Computed values

crystal & symmetry & case & theory & remark & result & lab value \\
\hline
orthorhombic Ca2 Ir1 La1 & Pnma & - & HSE06 & doubtful: it includes the strain energy of another functional's geometry & formation energy from the elements -0.39 eV/atom & - \\
TaZnAl2 & P4/mmm & Mo substituting for Ta, 1 in 8 & HSE06 & - & ΔE$_{sub}$ 0.52 eV & - \\
monoclinic Ga2 O7 V2 & C2/m & (110) surface, 9.7 Å film & HISS & - & calculated band gap 1.29 eV & - \\
tetragonal Co1 Cu1 Ni2 & P4/mmm & neutral antisite nickel on the cobalt sublattice, 32-atom cell & r2SCAN & - & average outward displacement of the defect's nearest neighbors 0.001 angstrom; maximum host-atom displacement 0.011 angstrom & - \\
Ag2SiS3 & Cmc21 & (100) surface, 17.1 Å film & HSE06 & - & ⟨d$_{NN}$⟩ 2.244 angstrom; slab thickness d between the centres of the outermost atoms 15.46 angstrom; shortest interatomic distance d$_{min}$ 2.074 angstrom & - \\
PbFCl-type cerium oxychloride & - & - & PBEsol+SOC & - & D(E) averaged from about 0.4 eV below to about 0.4 eV above E$_{F}$ 2.245 states/eV per atom; largest on-site spin moment 0.881 μ_B; maximum on-site orbital magnetic moment (absolute value) 1.161 μ_B & - \\
rhombohedral Co3 Cu4 & R3m & (11-20) surface, 3.7 Å film & MEAM (force field) & - & surface energy γ 1.69 J m⁻² & - \\
Al7P6As & R3m & neutral P vacancy (site 3 of 6), 56-atom cell & PBEsol0 & - & calculated HOMO-LUMO gap 0.000 eV & - \\
cubic Ag3 Hf1 S4 & P-43m & zirconium substituting for hafnium, 1 in 4 & PBEsol & - & D(E) averaged from about 0.4 eV below to about 0.4 eV above E$_{F}$ 0.706 states/eV per atom & - \\
cubic Ga1 Mn1 Rh2 & Fm-3m & - & PBEsol+DMFT & - & largest long-lived d-shell local moment in the paramagnetic state 3.891 μ_B; maximum instantaneous local moment of a d shell 4.009 μ_B & - \\
rhombohedral Cs1 La1 Te2 & R-3m & (11-20) surface, 9.4 Å film & PBEsol & - & E$_{vac}$ − E$_{CBM}$ 2.59 eV & - \\
TaFe & Pm-3m & (110) surface, 10.7 Å film & HISS & - & D(E) averaged from about 0.2 eV below to about 0.2 eV above E$_{F}$ 0.425 states/eV per atom; degree of spin polarisation around E$_{F}$ 11.01 %; largest on-site spin moment 2.436 μ_B & - \\
orthorhombic Hf1 S3 Se1 Sn1 & Imm2 & (110) surface, 15.6 Å film & PET-OMAD-S (machine-learned potential) & - & surface energy γ 0.44 J m⁻² & - \\
monoclinic Se8 Sn1 Ti2 Zr1 & C2/m & neutral vacant selenium site (next to 1 Sn, 1 Ti and 1 Zr), 36-atom cell, from the pure elements & LDA & - & E$_{form}$ 1.29 eV & - \\
rhombohedral Cd2 Hg2 S1 Se3 & R3m & tellurium substituting for selenium (next to 3 Cd and 1 Hg), 1 in 12 & vdW-DF3-opt2 & doubtful: it includes the strain energy of another functional's geometry & ΔE$_{sub}$ 0.43 eV & - \\
monoclinic Ag1 Cl6 Cr1 Tl2 & C2/m & neutral chlorine self-interstitial, 30-atom cell & LDA & - & net spin magnetic moment per cell 8 μ_B; largest on-site spin moment 2.954 μ_B & - \\
hexagonal In3 Ir2 Sc3 & P-62m & neutral vacant indium site, 24-atom cell, from the pure elements & r2SCAN & - & E$_{form}$ 1.88 eV & - \\
ReO3-type aluminum fluoride & - & germanium substituting for aluminum, 1 in 16 & HSE06 & - & calculated maximum bandgap in the neighbourhood of the Fermi energy 5.161 eV; calculated HOMO-LUMO gap 2.006 eV; net spin magnetic moment per cell 1 μ_B; largest on-site spin moment 0.350 μ_B & undoped AlF3 (R-3c): band gap 11.0 eV (approximate value) \\
tetragonal Mg2 Pd8 Zn1 & P4/mmm & - & PET-OMat-S (machine-learned potential) & - & bulk modulus K 123 GPa & - \\
cubic Hf1 Mo1 Ni1 Ti1 & F-43m & (110) surface, 4.4 Å film & r2SCAN & - & ⟨d$_{NN}$⟩ 2.497 angstrom; slab thickness d between the centres of the outermost atoms 2.416 angstrom; shortest interatomic distance d$_{min}$ 2.441 angstrom & - \\
hexagonal Ba2 Cu6 P3 & P-62m & (10-10) surface, 20.0 Å film & PBEsol & doubtful: the cells may differ in a second way, such as a distortion that only some of them made, so their differences needn't come from the stated change & D(E) averaged from about 0.2 eV below to about 0.2 eV above E$_{F}$ 0.248 states/eV per atom & - \\
Ag3Al7 & C2/m & - & PBEsol & - & lowest optical-branch frequency at the BZ center (negative for an imaginary mode) 42.23 1/cm & - \\
purple plague (AuAl$_{2}$) & - & bismuth substituting for aluminum, 1 in 32 & r²SCAN+SOC & - & D(E) averaged from about 0.4 eV below to about 0.4 eV above E$_{F}$ 0.287 states/eV per atom & - \\
monoclinic Hf4 S1 Se3 Te4 & Pm & neutral antisite sulfur on the tellurium sublattice (site 4 of 4), 24-atom cell, from the pure elements & r²SCAN+D3(BJ) & - & E$_{form}$ -1.22 eV & - \\
tetragonal Ge6 Ir4 Y1 & I-42m & - & PBEsol & - & D(E) averaged from about 0.4 eV below to about 0.4 eV above E$_{F}$ 0.320 states/eV per atom & - \\
cubic palladium diselenide & - & - & LDA & - & D(E) averaged from about 0.4 eV below to about 0.4 eV above E$_{F}$ 0.572 states/eV per atom & - \\
orthorhombic Au2 Cl5 K8 Te1 & Cmmm & far pair & LDA & - & net spin magnetic moment per cell 2 μ_B; largest on-site spin moment 0.785 μ_B & - \\
tetragonal C3 N4 Nb3 Ti4 & I4mm & - & PBEsol & - & D(E) averaged from about 0.4 eV below to about 0.4 eV above E$_{F}$ 0.390 states/eV per atom & - \\
hexagonal Ba2 Ge3 Mg6 & P-62m & - & SevenNet-l3i5 (machine-learned potential) & - & bulk modulus K 36 GPa & - \\
ZrAu2Al & Fm-3m & - & r2SCAN & - & unit-cell edge length a 6.611 angstrom; density 11.78 g/cm³; ⟨d$_{NN}$⟩ 2.862 angstrom; shortest interatomic distance d$_{min}$ 2.862 angstrom & - \\
monoclinic Sb6 Se2 Te7 & Cm & neutral vacant antimony site (site 3 of 6), 45-atom cell & HSE06+D3(BJ) & - & calculated maximum bandgap in the neighbourhood of the Fermi energy 0.498 eV; calculated HOMO-LUMO gap 0.000 eV & - \\
tetragonal Hf1 N4 Ti4 & I4/m & (001) surface, 4.2 Å film & HSE06 & doubtful & D(E) averaged from about 0.2 eV below to about 0.2 eV above E$_{F}$ 0.297 states/eV per atom & - \\